Relaxed structures from a DFT study of Cl on S's site at the S core of the 30° Shockley partial in ZnS (F-43m)

They can include metastable forms and reference structures, such as a clean host or a free molecule. Learned potentials proposed many of the starting structures, and made any amorphous part.

The defect in the dipole's cell (ClS287Zn288, charge +2, net moment 1 μB), relaxed in r2SCAN:
576
Lattice="20.4859 -18.6917 0.9476 19.2474 18.6917 -1.1336 0 0 15.2456" pbc="T T T"
Zn 12.67 9.683 -0.464
Zn 25.895 9.755 -0.527
S 12.693 12.036 -0.463
S 25.889 12.074 -0.487
S 21.547 5.83 -0.364
Zn 17.106 6.578 -0.366
Zn 23.727 6.634 -0.424
S 17.095 8.916 -0.4
S 23.709 8.956 -0.443
Zn 19.297 9.705 -0.396
S 19.315 12.041 -0.377
Zn 14.912 12.798 -0.39
Zn 21.514 12.839 -0.405
Zn 21.608 3.504 -0.278
S 21.561 15.173 -0.34
Zn 17.182 15.934 -0.303
S 17.424 -0.404 -0.053
S 24.024 -0.401 -0.075
Zn 19.603 0.384 -0.083
Zn 26.153 0.442 -0.106
Zn 13.18 0.411 -0.034
S 22.009 -3.503 0.095
Zn 17.573 -2.732 0.107
Zn 24.203 -2.739 0.114
S 15.388 -3.518 0.197
S 28.753 -3.443 0.218
Zn 15.449 -5.848 0.265
Zn 28.739 -5.827 0.304
S 13.254 -6.626 0.392
Zn 11.035 -2.966 0.422
Cl 11.015 -0.561 0.402
Zn 30.993 -2.777 0.539
Zn 8.839 -5.87 0.553
S 8.825 -3.539 0.628
S 35.446 -3.547 0.625
Zn 4.512 -2.712 0.741
S 4.634 -0.376 0.849
S 31.182 -0.4 0.808
S 37.783 -0.416 0.756
Zn 35.612 0.38 0.802
Zn 8.852 0.452 0.81
Zn 2.448 0.408 0.91
S 35.751 2.709 0.983
Zn 4.825 3.524 1.076
Zn 31.47 3.602 1.113
S 9.305 2.702 1.151
S 31.445 5.898 1.183
Zn 7.106 6.622 1.224
Zn 29.256 0.628 1.315
S 29.254 2.874 1.347
Zn 11.573 3.397 1.447
S 11.553 5.757 1.401
Zn 27.018 6.687 1.355
S 13.773 8.9 1.449
S 27.01 8.994 1.368
Zn 24.801 12.857 1.433
S 18.231 5.814 1.548
S 24.849 5.858 1.478
Zn 13.765 6.549 1.492
Zn 20.425 6.603 1.539
S 20.407 8.934 1.509
Zn 15.983 9.68 1.502
Zn 22.599 9.731 1.469
S 16.008 12.025 1.515
S 22.607 12.06 1.494
Zn 18.216 12.813 1.532
S 16.101 2.697 1.603
S 22.731 2.717 1.635
Zn 18.298 3.483 1.632
Zn 24.883 3.543 1.555
S 18.267 15.152 1.595
Zn 20.475 15.957 1.574
S 20.731 -0.403 1.829
S 27.325 -0.383 1.827
Zn 16.316 0.375 1.849
Zn 22.897 0.395 1.813
S 14.13 -0.418 1.929
S 23.093 -15.949 2.017
S 18.691 -3.511 2.014
S 25.359 -3.486 2.038
Zn 20.878 -2.734 1.989
Zn 18.711 -15.178 2.057
S 18.766 -12.847 2.129
S 25.375 -12.829 2.104
Zn 20.971 -12.055 2.097
S 20.99 -9.72 2.121
Zn 23.194 -8.943 2.121
S 23.189 -6.6 2.091
Zn 18.754 -5.843 2.097
Zn 25.392 -5.839 2.124
Zn 27.568 -2.751 2.086
Zn 14.29 -2.749 2.105
Zn 14.411 -12.044 2.214
S 27.62 -9.721 2.179
Zn 16.591 -8.948 2.173
S 16.561 -6.623 2.162
S 29.851 -6.608 2.227
S 14.392 -9.731 2.256
Zn 29.837 -8.974 2.274
Zn 12.155 -5.879 2.322
Zn 9.967 -8.941 2.396
S 9.95 -6.625 2.446
Zn 32.077 -5.883 2.385
S 12.119 -3.552 2.351
S 32.115 -3.521 2.447
Zn 34.356 -2.773 2.533
S 5.584 -3.506 2.636
Zn 7.784 -2.732 2.577
S 7.895 -0.397 2.718
S 34.489 -0.426 2.696
Zn 32.358 0.426 2.736
Zn 38.891 0.39 2.667
S 1.338 -0.395 2.803
Zn 5.714 0.413 2.777
Zn 34.699 3.519 2.898
S 5.932 2.744 2.982
S 32.484 2.736 3.001
Zn 8.168 3.495 3.058
S 8.214 5.836 3.134
Zn 30.347 6.673 3.104
S 28.139 5.925 3.249
S 10.455 8.922 3.246
Zn 28.117 3.638 3.265
Zn 10.443 6.562 3.292
Zn 12.669 9.682 3.348
Zn 25.894 9.752 3.286
S 12.692 12.036 3.348
S 25.889 12.068 3.326
S 12.739 2.65 3.393
S 14.899 5.791 3.408
S 21.547 5.831 3.446
Zn 17.104 6.576 3.447
Zn 23.728 6.633 3.387
S 17.094 8.915 3.411
S 23.707 8.954 3.369
Zn 19.296 9.704 3.416
S 19.312 12.04 3.434
Zn 14.911 12.798 3.421
Zn 21.511 12.837 3.408
S 19.434 2.711 3.549
S 26.005 2.746 3.465
Zn 14.951 3.452 3.49
Zn 21.611 3.505 3.532
S 21.554 15.171 3.471
Zn 17.181 15.934 3.507
S 17.452 -0.409 3.745
S 24.024 -0.401 3.735
Zn 19.622 0.386 3.721
Zn 26.153 0.441 3.704
Zn 12.996 0.352 3.836
Zn 21.997 -15.168 3.927
S 22.009 -3.502 3.905
Zn 17.579 -2.737 3.916
Zn 24.203 -2.739 3.925
S 19.787 -15.968 3.955
S 22.064 -12.832 3.998
Zn 17.683 -12.059 4.042
Zn 24.274 -12.051 4.01
S 24.304 -9.709 4.029
Zn 19.885 -8.947 4.028
S 19.866 -6.613 4.004
S 26.526 -6.587 4.041
Zn 22.063 -5.841 3.99
S 15.4 -3.528 4.003
S 28.753 -3.442 4.029
S 15.479 -12.851 4.109
S 17.685 -9.731 4.074
Zn 26.515 -8.943 4.079
Zn 15.456 -5.854 4.073
Zn 28.739 -5.826 4.116
Zn 13.291 -8.975 4.174
S 13.273 -6.663 4.194
S 11.078 -9.712 4.286
Zn 11.022 -2.81 4.302
Zn 30.993 -2.777 4.35
Zn 8.844 -5.872 4.375
S 35.445 -3.548 4.436
S 8.832 -3.558 4.456
Zn 4.505 -2.715 4.558
S 11.029 -0.55 4.587
S 31.183 -0.4 4.62
S 37.781 -0.416 4.564
Zn 35.611 0.38 4.612
S 4.605 -0.379 4.663
Zn 2.427 0.41 4.719
Zn 8.968 0.413 4.671
S 35.749 2.709 4.794
Zn 4.822 3.526 4.891
Zn 31.469 3.599 4.925
S 9.29 2.718 4.972
S 31.445 5.894 4.995
Zn 7.109 6.615 5.04
Zn 29.256 0.626 5.127
S 29.254 2.872 5.158
S 11.554 5.76 5.213
Zn 27.017 6.681 5.167
S 27.007 8.987 5.18
Zn 24.8 12.857 5.244
Zn 11.557 3.393 5.252
S 24.848 5.856 5.29
Zn 13.765 6.55 5.302
S 13.774 8.901 5.26
S 20.407 8.936 5.321
Zn 15.983 9.681 5.314
Zn 22.6 9.731 5.28
S 16.007 12.025 5.327
S 22.606 12.059 5.306
Zn 18.215 12.813 5.343
S 16.118 2.7 5.412
S 22.732 2.717 5.446
Zn 18.308 3.489 5.443
Zn 24.884 3.541 5.367
S 18.236 5.819 5.359
Zn 20.429 6.606 5.35
S 18.263 15.152 5.407
Zn 20.47 15.958 5.386
S 20.735 -0.401 5.642
S 27.324 -0.384 5.639
Zn 22.9 0.395 5.625
S 14.23 -0.434 5.712
Zn 16.372 0.379 5.65
S 23.088 -15.948 5.829
S 18.695 -3.511 5.827
S 25.358 -3.485 5.849
Zn 20.88 -2.732 5.8
Zn 18.709 -15.177 5.868
S 18.764 -12.846 5.941
S 25.374 -12.827 5.914
Zn 20.97 -12.055 5.908
S 20.988 -9.719 5.933
Zn 23.192 -8.942 5.932
S 23.187 -6.6 5.902
Zn 18.755 -5.842 5.91
Zn 25.391 -5.839 5.936
Zn 14.298 -2.756 5.918
Zn 27.568 -2.751 5.897
Zn 14.412 -12.051 6.027
S 27.621 -9.725 5.991
Zn 16.59 -8.95 5.986
S 16.563 -6.625 5.976
S 29.851 -6.608 6.038
S 14.394 -9.739 6.071
Zn 29.836 -8.975 6.086
Zn 12.171 -5.938 6.122
S 12.164 -3.644 6.132
Zn 9.965 -8.955 6.208
Zn 32.077 -5.883 6.197
S 9.953 -6.645 6.259
S 32.115 -3.521 6.258
Zn 34.356 -2.773 6.345
S 5.577 -3.51 6.448
Zn 7.775 -2.713 6.38
S 7.824 -0.385 6.524
S 34.49 -0.425 6.508
Zn 32.358 0.425 6.548
Zn 38.882 0.391 6.479
S 1.327 -0.394 6.616
Zn 5.676 0.423 6.591
Zn 34.699 3.519 6.711
S 32.484 2.735 6.814
S 5.922 2.751 6.798
Zn 8.169 3.485 6.878
Zn 30.347 6.668 6.917
S 8.213 5.832 6.952
Zn 28.117 3.635 7.077
S 28.139 5.923 7.061
Zn 10.442 6.561 7.101
S 10.455 8.922 7.057
Zn 25.896 9.753 7.096
S 25.892 12.068 7.135
S 12.76 2.661 7.194
S 14.905 5.8 7.218
Zn 23.73 6.634 7.199
S 17.096 8.919 7.222
S 23.709 8.955 7.18
Zn 12.669 9.682 7.158
Zn 19.297 9.706 7.228
S 12.692 12.036 7.159
S 19.311 12.041 7.246
Zn 14.911 12.798 7.232
Zn 21.51 12.838 7.218
S 26.005 2.745 7.278
Zn 14.962 3.462 7.293
Zn 21.615 3.508 7.344
S 21.55 5.833 7.258
Zn 17.109 6.581 7.258
S 21.549 15.17 7.283
Zn 17.18 15.935 7.32
S 19.44 2.713 7.361
S 24.024 -0.401 7.549
Zn 19.633 0.39 7.541
Zn 26.154 0.44 7.517
S 17.468 -0.406 7.569
Zn 13.092 0.36 7.577
Zn 21.993 -15.166 7.738
S 22.009 -3.501 7.718
Zn 17.585 -2.734 7.73
Zn 24.203 -2.738 7.737
S 19.783 -15.967 7.767
S 22.063 -12.83 7.809
Zn 24.274 -12.05 7.821
S 24.303 -9.707 7.84
Zn 19.885 -8.947 7.841
S 19.866 -6.613 7.818
Zn 22.063 -5.84 7.802
S 15.411 -3.531 7.821
S 28.752 -3.442 7.84
S 11.013 -0.576 7.757
S 15.479 -12.852 7.924
Zn 17.683 -12.059 7.855
S 17.685 -9.73 7.887
Zn 26.515 -8.943 7.889
S 26.526 -6.587 7.852
Zn 15.456 -5.854 7.888
Zn 28.739 -5.827 7.927
Zn 13.294 -8.985 7.993
S 13.28 -6.678 8.017
Zn 11.051 -2.848 8.032
S 11.079 -9.718 8.099
Zn 8.846 -5.865 8.177
S 35.445 -3.547 8.248
Zn 30.993 -2.777 8.162
S 8.841 -3.552 8.252
Zn 4.5 -2.715 8.366
S 31.183 -0.4 8.432
S 37.781 -0.415 8.38
Zn 35.611 0.38 8.425
S 4.577 -0.38 8.477
Zn 2.409 0.414 8.534
Zn 9.018 0.371 8.452
S 35.749 2.709 8.607
Zn 4.816 3.531 8.702
Zn 31.47 3.599 8.737
S 9.314 2.688 8.781
S 31.446 5.895 8.809
Zn 29.256 0.627 8.94
Zn 7.107 6.618 8.851
S 29.254 2.872 8.971
S 11.557 5.761 9.021
Zn 27.018 6.683 8.978
S 27.009 8.989 8.991
Zn 24.802 12.859 9.05
Zn 11.571 3.391 9.051
S 24.849 5.857 9.102
Zn 13.766 6.552 9.11
S 13.775 8.904 9.071
S 20.409 8.937 9.132
Zn 15.983 9.683 9.125
Zn 22.602 9.733 9.091
S 16.007 12.027 9.138
S 22.608 12.06 9.116
S 16.118 2.704 9.222
Zn 24.885 3.542 9.179
S 18.238 5.82 9.17
Zn 20.431 6.607 9.161
Zn 18.215 12.814 9.155
S 18.264 15.153 9.219
Zn 20.471 15.958 9.199
S 22.733 2.718 9.259
Zn 18.309 3.489 9.252
Zn 22.902 0.396 9.441
S 14.188 -0.419 9.512
S 20.737 -0.401 9.463
S 27.325 -0.383 9.451
Zn 16.344 0.381 9.45
S 23.081 -15.945 9.641
S 18.696 -3.51 9.644
Zn 20.881 -2.732 9.615
Zn 18.709 -15.177 9.681
S 25.372 -12.823 9.727
Zn 20.97 -12.055 9.72
S 20.989 -9.719 9.745
Zn 23.193 -8.942 9.744
S 23.188 -6.599 9.714
Zn 18.755 -5.841 9.724
Zn 25.391 -5.838 9.747
S 25.358 -3.485 9.661
Zn 27.568 -2.751 9.709
Zn 14.286 -2.743 9.711
S 18.765 -12.846 9.753
Zn 14.412 -12.049 9.843
S 27.62 -9.723 9.803
Zn 16.59 -8.948 9.8
S 16.563 -6.624 9.792
S 29.851 -6.608 9.85
S 14.394 -9.737 9.894
Zn 29.837 -8.974 9.897
Zn 12.165 -5.905 9.919
S 12.145 -3.605 9.919
Zn 9.967 -8.948 10.016
Zn 32.077 -5.883 10.008
S 9.954 -6.638 10.066
S 32.115 -3.521 10.07
Zn 34.356 -2.773 10.157
Zn 7.782 -2.709 10.172
S 5.582 -3.509 10.253
S 7.834 -0.384 10.304
S 34.49 -0.425 10.32
Zn 38.884 0.39 10.296
S 1.329 -0.394 10.438
Zn 5.688 0.422 10.375
Zn 32.359 0.426 10.36
Zn 34.7 3.52 10.524
S 32.485 2.736 10.627
S 5.926 2.751 10.602
Zn 8.175 3.478 10.668
Zn 30.348 6.676 10.729
S 8.216 5.827 10.758
Zn 28.117 3.639 10.889
S 28.14 5.927 10.873
Zn 10.443 6.56 10.908
S 10.456 8.921 10.868
Zn 25.896 9.755 10.906
S 25.892 12.071 10.945
S 12.765 2.679 11.004
S 14.908 5.806 11.028
Zn 23.729 6.634 11.01
S 17.098 8.921 11.034
S 23.709 8.955 10.991
Zn 12.669 9.683 10.969
Zn 19.3 9.708 11.038
S 12.693 12.036 10.971
Zn 14.912 12.798 11.044
Zn 21.514 12.84 11.028
S 26.005 2.747 11.09
Zn 14.966 3.469 11.101
S 21.549 5.832 11.07
Zn 17.111 6.584 11.068
S 19.314 12.043 11.057
S 21.557 15.173 11.093
Zn 17.182 15.934 11.132
S 19.434 2.712 11.175
Zn 21.611 3.506 11.156
Zn 26.154 0.442 11.33
S 10.972 -0.543 11.432
S 17.444 -0.405 11.377
S 24.024 -0.4 11.363
Zn 13.021 0.369 11.375
Zn 19.616 0.387 11.351
S 22.01 -3.502 11.532
Zn 17.575 -2.733 11.54
Zn 24.203 -2.738 11.55
S 19.784 -15.967 11.58
Zn 21.993 -15.166 11.552
S 22.063 -12.831 11.622
Zn 24.273 -12.05 11.634
S 19.867 -6.612 11.631
Zn 22.064 -5.84 11.615
S 15.394 -3.521 11.627
S 15.48 -12.85 11.739
Zn 17.684 -12.058 11.667
S 17.686 -9.73 11.701
S 24.304 -9.707 11.653
Zn 19.886 -8.946 11.653
Zn 26.515 -8.942 11.7
S 26.526 -6.586 11.663
Zn 15.451 -5.846 11.697
Zn 28.739 -5.826 11.738
S 28.753 -3.442 11.652
Zn 13.288 -8.961 11.805
S 13.266 -6.646 11.828
Zn 11.02 -2.762 11.812
S 11.078 -9.709 11.911
Zn 8.845 -5.861 11.98
Zn 30.993 -2.777 11.973
S 8.838 -3.549 12.055
S 35.446 -3.547 12.06
Zn 4.509 -2.714 12.169
S 31.183 -0.4 12.243
S 37.782 -0.416 12.194
Zn 9.068 0.39 12.216
Zn 35.612 0.379 12.238
S 4.612 -0.377 12.288
Zn 2.434 0.41 12.348
S 35.751 2.708 12.419
Zn 4.824 3.527 12.508
Zn 31.47 3.603 12.549
S 9.307 2.705 12.591
S 31.446 5.9 12.62
Zn 7.109 6.617 12.654
Zn 29.257 0.63 12.751
S 29.255 2.875 12.782
Zn 11.557 3.4 12.841
S 11.558 5.764 12.835
Zn 27.018 6.687 12.79
S 27.01 8.994 12.803
S 24.849 5.858 12.913
Zn 13.768 6.554 12.919
S 13.775 8.904 12.883
S 20.409 8.936 12.944
Zn 15.984 9.683 12.936
Zn 22.602 9.733 12.902
S 16.009 12.027 12.95
S 22.609 12.062 12.927
Zn 24.803 12.86 12.859
S 16.107 2.701 13.036
Zn 24.883 3.543 12.99
S 18.234 5.818 12.982
Zn 20.428 6.606 12.973
Zn 18.217 12.814 12.966
S 18.268 15.153 13.031
Zn 20.476 15.958 13.009
S 22.73 2.717 13.071
Zn 18.302 3.486 13.066
S 14.156 -0.426 13.313
S 20.726 -0.401 13.273
S 27.326 -0.382 13.263
Zn 16.328 0.377 13.263
Zn 22.893 0.395 13.251
Zn 20.877 -2.732 13.425
S 23.089 -15.947 13.452
Zn 18.71 -15.178 13.493
S 25.374 -12.827 13.539
Zn 20.971 -12.055 13.533
S 23.189 -6.6 13.525
Zn 18.752 -5.84 13.534
S 18.688 -3.508 13.454
S 25.36 -3.485 13.473
Zn 27.569 -2.75 13.52
Zn 14.292 -2.747 13.53
S 18.766 -12.847 13.565
S 20.99 -9.72 13.556
S 27.621 -9.723 13.613
Zn 16.589 -8.944 13.611
Zn 23.194 -8.942 13.556
S 16.558 -6.618 13.602
Zn 25.392 -5.838 13.559
Zn 14.41 -12.039 13.654
S 14.39 -9.725 13.703
Zn 29.837 -8.975 13.707
S 29.852 -6.608 13.661
Zn 12.153 -5.876 13.731
S 12.116 -3.551 13.721
Zn 9.967 -8.94 13.828
Zn 32.077 -5.883 13.82
S 9.95 -6.625 13.878
S 32.115 -3.521 13.881
Zn 34.356 -2.774 13.968
Zn 7.785 -2.724 13.968
S 5.587 -3.503 14.065
S 7.908 -0.385 14.103
S 34.489 -0.426 14.132
Zn 38.892 0.389 14.106
S 1.34 -0.395 14.248
Zn 5.725 0.417 14.186
Zn 32.358 0.427 14.171
Zn 34.7 3.52 14.334
S 5.936 2.747 14.414
S 32.485 2.736 14.437
Zn 8.173 3.501 14.471
Zn 30.348 6.679 14.539
S 8.215 5.838 14.571
Zn 28.117 3.641 14.7
S 28.14 5.929 14.684
Zn 10.444 6.563 14.721
S 10.456 8.923 14.68
S 12.736 2.654 14.823
S 14.898 5.796 14.841
S 26.005 2.748 14.9
Zn 14.956 3.463 14.916
S 19.43 2.709 14.986
S 19.788 -15.968 15.391
Zn 21.998 -15.168 15.362
S 22.065 -12.833 15.434
Zn 24.275 -12.051 15.444
S 19.867 -6.613 15.439
Zn 22.064 -5.841 15.425
S 15.48 -12.85 15.545
Zn 17.684 -12.058 15.477
S 17.686 -9.73 15.508
S 24.304 -9.709 15.464
Zn 19.887 -8.947 15.463
Zn 26.515 -8.942 15.51
S 26.526 -6.587 15.475
Zn 13.284 -8.946 15.614
S 11.078 -9.704 15.722
